Calculated properties

Formula & Symmetry & System & Method & Remark & Result \\
\hline
ScNaNb$_{2}$O$_{7}$ & #5 & - & PET-OMat-S (machine-learned potential) & - & bulk modulus K 92 GPa \\
KFeMo2O8 & P-3m1 & - & r2SCAN meta-GGA & doubtful: two programs disagree under PBEsol & computed VBM–CBM gap 1.9 eV \\
magnesium aluminum oxide & #141 & Pd$_{Mg}$, on 1 of 4 sublattice sites & AM05 & - & computed largest E$_{g}$ near the Fermi energy 2.279 eV; computed electronic gap between occupied and empty levels 0.000 eV \\
Ti$_{5}$Zn$_{4}$Al (101) & #123 & film 8.3 angstroms in thickness & DFT (PBEsol) & - & surface energy 2.2 J/m^2 \\
B$_{4}$AlSb$_{2}$PAs$_{2}$ & #44 & - & PET-MAD-S 1.6 (machine-learned potential) & - & bulk modulus K 106 GPa \\
NiAs-type scandium monotelluride & - & - & TM & - & mean density of states in a window of roughly ±0.4 eV centred on E$_{F}$ 0.780 states/eV per atom \\
(100)-oriented SrCrMn₂F₈ surface & Cmmm, No. 65 & film 10.5 angstroms in thickness & HSEsol & not the ground state & computed VBM–CBM gap 2.3 eV \\
Mg2Cd2SeTe3 & Pmm2 & - & HSE06 hybrid DFT & - & cell length a 4.534 Å; length of lattice vector b 9.072 Å; lattice parameter c 6.346 Å \\
Zr$_{2}$Ti$_{3}$CrN$_{6}$ & #2 & - & r2SCAN meta-GGA & - & cell length a 3.086 Å; length of lattice vector b 5.309 Å; lattice parameter c 8.102 Å \\
AgAl7 & Fm-3m & Pd substituting for Ag, 1 in 4 & r2SCAN+SOC & - & mean density of states in a window of roughly ±0.4 eV centred on E$_{F}$ 0.336 states/eV per atom \\
Fe2Co3Pt5 & P4/mmm & (110) surface, 7.6 Å film & HSE12 & doubtful: the cells may be in different spin or electronic states, so their differences needn't come from the stated change & mean density of states in a window of roughly ±0.2 eV centred on E$_{F}$ 0.242 states/eV per atom; electron spin polarization in an energy window around E$_{F}$ -21.75 %; maximum spin magnetic moment on a single atom 3.615 μ_B \\
YbCu$_{2}$ & #194 & Cu$_{Yb}^{0}$, calculated in a cell of 36 atoms & GAM & doubtful & mean density of states in a window of roughly ±0.4 eV centred on E$_{F}$ 0.433 states/eV per atom \\